Calculated properties

1. a free-standing (001) film of 6 cation layers cut from polar orthorhombic (Pca21) HfO2, polar axis c, at +1.5% biaxial strain, bare, faces named by its polarization as cut: r2SCAN+rVV10 (remark: not checked against measurements) in-plane stress along the cell's 5.09 Å edge (of the equally strained bulk crystal, positive if tensile) 7.26 GPa, in-plane stress perpendicular to the cell's 5.09 Å edge (of the equally strained bulk crystal, positive if tensile) 7.00 GPa, in-plane shear stress magnitude along the cell's 5.09 Å edge (of the equally strained bulk crystal) 0.02 GPa